Simulation summary

r2SCAN+rVV10 predicts that the etch step (*O)2SiF2 + HF(g) → (*O)SiF3 + *OH (HF breaking the Si-O back bond; once the site has reacted with 1 HF) on α-cristobalite SiO2(101) with 4.9 Q3 silanols per nm² (in-plane supercell area: 1.63 nm2) has a r(Si–F) for the newly formed bond, product of 1.57 Å and a r(O–H) for the newly formed bond, product of 0.96 Å.